Simulation summary

Compound & Symmetry & Case & Method & Remark & Substitution energy [eV] \\
\hline
rhombohedral Pd₃Te₈ & No. 148 & Pt dopant on a Pd site, 1/9 substitution & DFT (r2SCAN) & - & -0.08 \\
CaSnO3 & Pnma & Fe substituting for Sn, 1 in 8 & hybrid DFT (HSE06) & doubtful: it includes the strain energy of another functional's geometry & 1.89 \\
tetragonal Fr₂VOF₅ & No. 107 & S dopant on an O site, 1/4 substitution & GAM & doubtful: it includes the strain energy of another functional's geometry & 2.63 \\
tetragonal MgLa₂CoC & No. 123 & Al dopant on a Co site, 1/6 substitution & DFT-PBEsol & - & 0.09 \\
Sc3HfAl8 & R3m & Y substituting for Sc (next to 12 Al, 1 Hf and 3 Sc), 1 in 12 & DFT (r2SCAN) & - & -0.02 \\
Zr3TiSe8 & R-3m & In substituting for Zr, 1 in 6 & HSE06+D3(BJ) & - & 4.11 \\
monoclinic Cd₃ZnS₂Te₂ & No. 6 & P dopant on a S site (next to 4 Cd), 1/8 substitution & DFT-PBEsol & - & 1.95 \\
δ-Pd₂Al₃ & - & Pb dopant on an Al site (11-fold site), 1/27 substitution & optB88-vdW & doubtful: it includes the strain energy of another functional's geometry & 1.79 \\